According to r²SCAN molecular dynamics, the recoil ejection of F from the surface of rearranged form of fluorinated wurtzite ZnO(10-10), with F (T = 0 K, cell area A = 1.34 nm², E_recoil = 6.042 eV, outward and ⊥ surface, outermost F bound to 2 substrate Zn atoms, single trajectory) has a greatest force pulling the F back of 3.02 eV/Å, a rise of the F at the greatest force of 0.63 Å, an angle of its flight from the normal (as the F comes clear) of 2 degrees, a kinetic energy of its lateral motion (as the F comes clear) of 0.00 eV, a kinetic energy of the slab (as the F comes clear) of 0.26 eV and a largest displacement in the slab (as the F comes clear) of 0.47 Å.